ZnSiN2 (R3m), +1.6% biaxial strain in the (0001) plane, other dimensions held / PET-MAD-S 1.6+D3(BJ) (machine-learned potential) / total energy per atom referenced to zero strain 7.540 meV/atom / mean in-plane stress σ_∥ (positive = tensile) 7.064 GPa
rutile GeO2 (P42/mnm), -3% biaxial strain in the (001) plane / PBEsol (remark: doubtful: it includes the strain energy of another functional's geometry) / total energy per atom referenced to zero strain 2.098 meV/atom